{"compound": "α-quartz SiO2(0001) with 9.7 geminal silanols per nm²", "system": "one impact of a neutral 50 eV Ar atom, incident along the normal, aimed at a point 0.1 Å from the highest Si atom, on a line that passes 1.36 Å from O at the top and 1.42 Å from O 0.2 Å below the top, slab at 0 K", "method": "r2SCAN molecular dynamics", "remark": "not checked against measurements; one trajectory, not a mean", "polar exit angle θf of scattered Ar, measured from the normal [°]": 30, "deflection angle of the reflected Ar from its incoming direction [°]": 150}
{"compound": "elementary step CH3CH* → CH2CH* + H* on the Si-terminated (210) surface of HfSi (cell with b < c < a)", "method": "harmonic transition-state theory on rev-vdW-DF2", "remark": "this method missed its lab check on barriers", "log10 of the forward rate constant in s⁻¹ at 200 °C": 5.9, "log10 of the forward rate constant in s⁻¹ at 300 °C": 7.2, "log10 of the forward rate constant in s⁻¹ at 400 °C": 8.1, "log10 of the reverse rate constant in s⁻¹ at 300 °C, per site at unit coverages": 9.4}
{"compound": "amorphous In-Ga-Zn oxide (In:Ga:Zn = 10:1:1)", "system": "O atom (bonded to 4 In at 2.09 to 2.35 Å), defect-free, quenched sample 6", "method": "HSE06 on r2SCAN geometries", "remark": "such values missed their lab check; a learned potential made the glass", "C_Q(¹⁷O) [MHz]": -3.01}
{"compound": "HCOOH(ad) → COOH(ad) + H(ad) on EtCp/Rh(211) (EtCp precoverage 1.7 × 10¹⁴ cm⁻²)", "system": "A = 1.78 nm²", "method": "optB88-vdW//rev-vdW-DF2", "remark": "the same calculation in rev-vdW-DF2 missed its lab check on clean surfaces' barriers", "transition-state energy relative to the adsorbed reactant [eV]": 0.23, "reverse barrier height, Eb,rev, from products at infinite separation on the surface [eV]": 0.83}
{"compound": "3C-SiC", "space_group": "F-43m", "system": "Co on Si's site, neutral, 1 unpaired electron", "method": "r²SCAN", "remark": "rough, as its spin state depends on the k-points; rough, as a distortion around the defect is nearly unstable", "on-site force constant of Co along the softest direction [eV/Å²]": 18.4, "on-site force constant of Co along the intermediate principal axis [eV/Å²]": 18.4, "on-site force constant of Co along the stiffest direction [eV/Å²]": 18.7}
{"compound": "zinc blende SiGe", "system": "Sb–F defect pair (Sb(Si)–F(i)), an ordered alloy, charge 0, Cs symmetry, local vibrational mode: the highest of 5 found about its light atoms, mostly of atoms other than the defect's F", "method": "r²SCAN", "remark": "the defect has a further local mode, which wasn't calculated", "fractional contribution to the mode kinetic energy from a Si neighbour 1.84 Å away from the F of the defect": 0.48, "normalised kinetic energy distribution (KED) weight of the Ge atom contributing more to the mode out of 2 nearby": 0.08, "modal KE fraction (nearby Ge, lower value of 2)": 0.03}
{"compound": "bilayer of WSiGeN4 (N-Ge-N-W-N-Si-N from the bottom) on MoSi2N4 midway between AbBcBbA BaAcAaB and AbBcBbA CbBaBbC stacking", "system": "stacking sequence read from the bottom up, capital letters denote anions, lattice-matched by strain", "method": "r2SCAN+rVV10", "remark": "not checked against measurements", "energy above the AbBcBbA BaAcAaB stacking [meV per unit cell]": 33.84, "interlayer distance between facing atomic planes [angstrom]": 3.020, "potential step ΔV (upper minus lower vacuum) [mV]": 563.0}
{"compound": "a-Ga2O3", "system": "O atom (bonded to 3 Ga at 1.83 to 2.00 Å) (the lower in coupling of 2 such), pristine, quenched model 7", "method": "HSE06 on r2SCAN geometries", "remark": "such values missed their lab check; a learned potential made the glass; the sign means little, as η is near 1", "C_Q(¹⁷O) [MHz]": 4.35}
{"compound": "amorphous In-Ga-Zn oxide (In:Ga:Zn = 1:2:1)", "system": "Ga atom (bonded to 4 O at 1.82 to 1.87 Å) (the higher in coupling of 2 such), defect-free, quenched sample 7", "method": "HSE06 on r2SCAN geometries", "remark": "such values missed their lab check; a learned potential made the glass", "⁷¹Ga quadrupole coupling C_Q (eQV_zz/h) [MHz]": 11.1}
{"compound": "amorphous In-Ga-Zn oxide (In:Ga:Zn = 2:1:3)", "system": "Zn atom (bonded to 4 O; 2.87 Å from the defect) at an O vacancy holding one H (charge -1; as H on metal; the missing O was bonded to 2 In and 2 Zn; nearest metals Zn at 1.5 Å, In at 1.7 Å, Zn at 2.1 Å, In at 2.5 Å and In at 3.5 Å)", "method": "r²SCAN", "remark": "such values missed their lab check; a learned potential made the glass; it may ionize in a larger cell; metals trap two of the electrons, and in HSE06 such forms are almost never as stable as charge +1", "⁶⁷Zn quadrupole coupling constant (C_Q) [MHz]": -18.5, "EFG tensor asymmetry": 0.43}
{"compound": "monolayer-H-terminated diamond(111) (one H per top C)", "system": "Cl atom (in ClMoO2; bonded to Mo) of the adsorbed product of the step C-H* + MoO2Cl2 → C-MoO2Cl* + HCl, θ = 1.14 nm⁻²", "method": "r2SCAN on r2SCAN+rVV10 geometries", "remark": "the product may have lower forms", "initial-state Bader charge of Cl (no core hole) [e]": -0.53}
{"compound": "ZrHfO4", "space_group": "Pc, No. 7", "system": "F–F defect pair (F(O)–F(O)), polar orthorhombic phase, Hf and Zr in alternate (001) planes, charge -1, spin 1/2, on the O site with 1 Hf and 2 Zr at a mean 2.11 Å and the O site with 1 Hf and 2 Zr at a mean 2.11 Å, about C1 symmetry, nucleus: Zr with 5 O at 2.17 to 2.80 Å and 2 F at 2.20 to 2.32 Å, with the most spin", "method": "DD-PBE0 on HSE06 geometries", "remark": "this charge is never the stable one", "integrated spin magnetization in the atom's Voronoi volume [electrons]": 0.439}